DFT results

compound; symmetry; case; functional; result
WMoSi4; C2/m; +1.5% biaxial strain in the (001) plane; LDA; average DOS within approximately ±0.2 eV of the Fermi level 0.109 states/eV per atom
InGaNSb; Pmm2; -; PBE; "average DOS within approximately ±0.2 eV of the Fermi level 0.307 states/eV per atom; average Fermi velocity 7.092 10⁵ m/s"